Calculated properties

compound & symmetry & theory & result \\
\hline
tetragonal Bi2 O1 Se2 & P4/nmm, tetragonal & r2SCAN+rVV10 & density of states effective mass for electrons 1.3 mₑ; electron effective density of states (Nc) at 300 K 3.7e+19 cm⁻³; splitting between the lowest and second-lowest conduction bands 0.00 eV; hole effective mass mp* 0.21 mₑ; DOS effective mass m*_DOS (holes) 1.1 mₑ; effective density of states for holes at T = 300 K 3e+19 cm⁻³ \\
Cu3VSe4 & P-43m & r2SCAN & density of states effective mass for electrons 4.1 mₑ; electron effective density of states (Nc) at 300 K 2.1e+20 cm⁻³; splitting between the lowest and second-lowest conduction bands 0.05 eV; hole effective mass mp* 0.76 mₑ; DOS effective mass m*_DOS (holes) 1.8 mₑ; effective density of states for holes at T = 300 K 6.2e+19 cm⁻³ \\
monoclinic La1 Sm2 Te6 Tl3 & C2/m, monoclinic & r2SCAN+rVV10 & density of states effective mass for electrons 2.1 mₑ; electron effective density of states (Nc) at 300 K 7.5e+19 cm⁻³; splitting between the lowest and second-lowest conduction bands 0.11 eV; hole effective mass mp* 0.25 mₑ; DOS effective mass m*_DOS (holes) 0.24 mₑ; effective density of states for holes at T = 300 K 2.9e+18 cm⁻³ \\
HoYCr2O8 & F222 & r2SCAN+U & density of states effective mass for electrons 5.9 mₑ; electron effective density of states (Nc) at 300 K 3.6e+20 cm⁻³; energy separation to the next conduction band of the same spin 0.25 eV; energy separation to the opposite-spin conduction band minimum 0.65 eV; hole effective mass mp* 5.5 mₑ; DOS effective mass m*_DOS (holes) 7.7 mₑ \\
Rb2SiSe2S & C2/m & r2SCAN+rVV10 & density of states effective mass for electrons 1.1 mₑ; electron effective density of states (Nc) at 300 K 2.8e+19 cm⁻³; splitting between the lowest and second-lowest conduction bands 0.67 eV; hole effective mass mp* 3.3 mₑ; DOS effective mass m*_DOS (holes) 5.0 mₑ; effective density of states for holes at T = 300 K 2.8e+20 cm⁻³ \\
trigonal F6 Na1 Pb1 Rb1 & P312, trigonal & r2SCAN & density of states effective mass for electrons 1.3 mₑ; electron effective density of states (Nc) at 300 K 3.6e+19 cm⁻³; splitting between the lowest and second-lowest conduction bands 4.70 eV; hole effective mass mp* 25 mₑ; DOS effective mass m*_DOS (holes) 33 mₑ; effective density of states for holes at T = 300 K 4.7e+21 cm⁻³ \\
trigonal O6 Sc2 Se1 & P321, trigonal & r2SCAN & density of states effective mass for electrons 1.0 mₑ; electron effective density of states (Nc) at 300 K 2.5e+19 cm⁻³; splitting between the lowest and second-lowest conduction bands 0.32 eV; hole effective mass mp* 7.5 mₑ; DOS effective mass m*_DOS (holes) 8.9 mₑ; effective density of states for holes at T = 300 K 6.6e+20 cm⁻³ \\
rhombohedral Br1 F2 Y1 & R-3m, rhombohedral & r2SCAN+rVV10 & density of states effective mass for electrons 1.9 mₑ; electron effective density of states (Nc) at 300 K 6.4e+19 cm⁻³; splitting between the lowest and second-lowest conduction bands 0.13 eV; hole effective mass mp* 2.2 mₑ; DOS effective mass m*_DOS (holes) 5.0 mₑ; effective density of states for holes at T = 300 K 2.8e+20 cm⁻³ \\
triclinic Ir1 La2 Ni1 O6 & P-1, triclinic & r2SCAN+U & density of states effective mass for electrons 9.4 mₑ; electron effective density of states (Nc) at 300 K 7.3e+20 cm⁻³; energy separation to the next conduction band of the same spin 1.77 eV; hole effective mass mp* 3.5 mₑ; DOS effective mass m*_DOS (holes) 4.1 mₑ; effective density of states for holes at T = 300 K 2.1e+20 cm⁻³ \\
monoclinic Ba2 Cl6 Zn1 & P2_1/c, monoclinic & r2SCAN+rVV10 & density of states effective mass for electrons 0.72 mₑ; electron effective density of states (Nc) at 300 K 1.5e+19 cm⁻³; splitting between the lowest and second-lowest conduction bands 0.46 eV; hole effective mass mp* 5.4 mₑ; DOS effective mass m*_DOS (holes) 6.1 mₑ; effective density of states for holes at T = 300 K 3.8e+20 cm⁻³ \\
CrPO4·H2O & C2/c & r2SCAN+U & density of states effective mass for electrons 7.7 mₑ; electron effective density of states (Nc) at 300 K 5.4e+20 cm⁻³; energy separation to the next conduction band of the same spin 0.57 eV; energy separation to the opposite-spin conduction band minimum 1.04 eV; hole effective mass mp* 3.1 mₑ; DOS effective mass m*_DOS (holes) 5.7 mₑ \\
orthorhombic Se3 Sn1 Sr1 & Pnma, orthorhombic & r2SCAN+rVV10 & density of states effective mass for electrons 0.91 mₑ; electron effective density of states (Nc) at 300 K 2.2e+19 cm⁻³; splitting between the lowest and second-lowest conduction bands 0.00 eV; hole effective mass mp* 0.75 mₑ; DOS effective mass m*_DOS (holes) 1.7 mₑ; effective density of states for holes at T = 300 K 5.6e+19 cm⁻³ \\
rhombohedral F6 K1 Na2 Tl1 & R3, rhombohedral & r2SCAN & density of states effective mass for electrons 0.89 mₑ; electron effective density of states (Nc) at 300 K 2.1e+19 cm⁻³; hole effective mass mp* 40 mₑ; DOS effective mass m*_DOS (holes) 31 mₑ; effective density of states for holes at T = 300 K 4.3e+21 cm⁻³; E(VB) − E(VB−1) 0.00 eV \\
triclinic C9H11Cl3N2O5 & P-1, triclinic & r2SCAN+rVV10 & density of states effective mass for electrons 15 mₑ; electron effective density of states (Nc) at 300 K 1.4e+21 cm⁻³; splitting between the lowest and second-lowest conduction bands 0.07 eV; hole effective mass mp* 5.2 mₑ; DOS effective mass m*_DOS (holes) 5.0 mₑ; effective density of states for holes at T = 300 K 2.8e+20 cm⁻³ \\
triclinic C10H12O4N2 & P-1, triclinic & r2SCAN+rVV10 & density of states effective mass for electrons 8.6 mₑ; electron effective density of states (Nc) at 300 K 6.4e+20 cm⁻³; splitting between the lowest and second-lowest conduction bands 0.10 eV; hole effective mass mp* 2.3 mₑ; DOS effective mass m*_DOS (holes) 2.4 mₑ; effective density of states for holes at T = 300 K 9.5e+19 cm⁻³ \\
Sr2Zn2O2TeSe & P3m1 & r2SCAN & density of states effective mass for electrons 0.26 mₑ; electron effective density of states (Nc) at 300 K 3.3e+18 cm⁻³; splitting between the lowest and second-lowest conduction bands 1.40 eV; hole effective mass mp* 0.66 mₑ; DOS effective mass m*_DOS (holes) 2.1 mₑ; effective density of states for holes at T = 300 K 7.4e+19 cm⁻³ \\